DFT results

tetragonal Ti3TaIr2 (space group P4/mmm) was studied in DFT-r2SCAN, where its resistivity times mean free path along worst axis equals 38.5 ×10⁻¹⁶ Ω m².
Within r2SCAN+rVV10, tetragonal ordered CsMgSb0.5As0.5 (space group P4mm) is found to have a nearest neighbours (Mg–As) of 2.77 Å, a nearest neighbours (Mg–Sb) of 2.88 Å, a nearest neighbours (Cs–As) of 3.73 Å and a nearest neighbours (Cs–Sb) of 3.75 Å.
tetragonal PdPtAgZn (space group P4mm) was studied in DFT-r2SCAN, where its nearest neighbours (Pd–Zn) equals 2.60 Å, its nearest neighbours (Pt–Zn) equals 2.61 Å and its nearest neighbours (Pd–Ag) equals 2.84 Å.
tetragonal Ta2MnRh (space group P4/mmm) was studied in DFT-r2SCAN, where its nearest neighbours (Ta–Rh) equals 2.78 Å and its nearest neighbours (Ta–Mn) equals 2.80 Å.
monoclinic LiNiPaSe3 (space group P21/m) was studied in DFT-r2SCAN, where its computed band gap equals 0.39 eV.
Within DFT-r2SCAN, tetragonal VRh4Zn2Ga (space group P4/mmm) is found to have a mean Bader basin volume (V) of 9.2 Å³, a mean Bader basin volume (Rh) of 16.4 Å³, a mean Bader basin volume (Zn) of 10.4 Å³ and a mean Bader basin volume (Ga) of 10.9 Å³.
orthorhombic Y5AlSi5 (space group Cmcm) was studied in DFT-r2SCAN, where its shear modulus equals 64.0 GPa, its Young's modulus equals 156 GPa, its Poisson ratio equals 0.22, its density equals 4.37 g/cm³, its hydrostatic bulk modulus equals 92.0 GPa and its universal anisotropy index equals 0.26.
Within DFT-r2SCAN, orthorhombic Ho6Ni2Sn (space group Immm) is found to have a states at the Fermi level per eV per atom of its element (Ho 5d) of 0.85, a states at the Fermi level per eV per atom of its element (Ni 3d) of 0.37, a states at the Fermi level per eV per atom of its element (Sn 5s) of 0.034 and a states at the Fermi level per eV per atom of its element (Sn 5p) of 0.25.
Within r2SCAN+U, trigonal SrCoPuO6 (space group P-31c) is found to have an other spins edge below the valence band top of 0.00 eV and an other spins edge above the conduction band bottom of 0.24 eV.
Within DFT-r2SCAN, monoclinic ZrMo5 (space group C2/m) is found to have an interband ε2 (0.5 eV) of 71, an interband ε2 (0.75 eV) of 49, an interband ε2 (1 eV) of 41, an interband ε2 (1.25 eV) of 39, an interband ε2 (1.5 eV) of 34 and an interband ε2 (2 eV) of 30.
Sn-119 Mossbauer data on monoclinic SnSbTe4 (space group C2/m) was studied in r2SCAN+rVV10, where its isomer shift against CaSnO3 or SnO2 (Sn) equals 2.38 mm/s, its quadrupole splitting (Sn) equals -0.52 mm/s, its field gradient Vzz (Sn) equals 6.22 ×10²¹ V/m² and its field gradient's asymmetry (Sn) equals 0.12.
cubic Pt2AgSn (space group Fm-3m) was studied in DFT-r2SCAN, where its mean Bader basin volume (Pt) equals 19.1 Å³, its mean Bader basin volume (Ag) equals 14.6 Å³ and its mean Bader basin volume (Sn) equals 15.0 Å³.
Within r2SCAN+rVV10, monoclinic BaPd2SnBi (space group P21/m) is found to have a nearest neighbours (Pd–Sn) of 2.69 Å, a nearest neighbours (Pd–Bi) of 2.83 Å and a nearest neighbours (Ba–Pd) of 3.21 Å.
Within DFT-r2SCAN, monoclinic MgPtAg (space group C2/m) is found to have an electrons per atom (filled shells, Pt 5d) of 9.4, a band centre from the Fermi level (filled shells, Pt 5d) of -2.95 eV, an electrons per atom (filled shells, Ag 4d) of 9.9 and a band centre from the Fermi level (filled shells, Ag 4d) of -4.91 eV.
tetragonal MoCo2Pt (space group I-4m2) was studied in DFT-r2SCAN, where its wavelength (dip in reflectance) equals 630 nm and its reflectance (dip in reflectance) equals 59 %.
triclinic BaLa2Co3O9 (space group P-1) was studied in r2SCAN+U, where its nearest neighbours (Co–O) equals 1.81 Å, its nearest neighbours (La–O) equals 2.46 Å and its nearest neighbours (Ba–O) equals 2.69 Å.